Sn4PtS10 in C2/m, sheet, 1 layer by N12 => ionisation energy 6.35 eV
Ir3Ni7 in C2/m by PBEsol => density of states within about 0.4 eV of the Fermi energy 1.694 states/eV per atom